Formula; Symmetry; System; Theory; Remark; Result
CsRb2Au3As2; #166; -; r²SCAN; doubtful; effective mass of electrons 0.35 m_e
SnSiO4; Cmmm; -; MACE-MPA-0 (machine-learned potential); -; enthalpy of formation -2.2 eV/atom
TaNbPd; #127; superlattice period 1 + 1; PBEsol; -; enthalpy of formation -0.1 eV/atom
CdRu2P; #63; -; LDA; -; DOS within ~0.4 eV of EF 0.679 states/eV per atom